Computed values

formula  symmetry  system  method  remark  result
SnTi3  Cmcm  (001) plane strained biaxially by -1.5%  vdW-DF-cx  -  density of states N(E) averaged over approximately EF ± 0.2 eV 0.952 states/eV per atom; elastic strain energy 6.125 meV/atom; average in-plane stress (tensile positive) -3.857 GPa
TiY3N  Pm-3m  -  DFT-PBEsol  doubtful  density of states N(E) averaged over approximately EF ± 0.2 eV 1.257 states/eV per atom; maximum atom-resolved spin moment 1.068 μ_B
IrTiGe  P-62m  -  TM  -  density of states N(E) averaged over approximately EF ± 0.2 eV 0.684 states/eV per atom; ΔE relative to Pnma 15.89 meV/atom
In3AlAs4  R-3m  -  DFT-PBEsol  doubtful  density of states N(E) averaged over approximately EF ± 0.2 eV 0.505 states/eV per atom
AlMg2  P21/m  -  DFT-HSE06  -  density of states N(E) averaged over approximately EF ± 0.2 eV 0.380 states/eV per atom; ΔE relative to C2/c 9.05 meV/atom
Mo3W2Nb4  P-3m1  -  AM05  -  density of states N(E) averaged over approximately EF ± 0.2 eV 0.572 states/eV per atom
CuTi4Al5  P4/mmm  +2.25% shear strain between [001] and [110]  TASK  -  density of states N(E) averaged over approximately EF ± 0.2 eV 0.590 states/eV per atom
CrV  Imma  -  DFT (LDA)  -  density of states N(E) averaged over approximately EF ± 0.2 eV 0.735 states/eV per atom; Fermi-surface average of vF 4.547 10⁵ m/s